According to rev-vdW-DF2, the band of the bend of OH bonded to Si (mixed with the rock of CH3 bonded to N; antisymmetric N-C stretch of CH3 bonded to N; the highest in wavenumber of 3 such; one mode per cell) at the reacting site after the step O-H* + HfCp(NMe2)3 → O-Hf(C5H5)(NMe2)2* + HNMe2 on OH-terminated α-cristobalite SiO2(101) with 4.9 single Si-OH groups per nm² (cell area 1.6 nm²) (remark: not checked against measurements; the product may have lower forms) has a per-cell infrared absorption intensity for light polarized normal to the surface of 72 km/mol.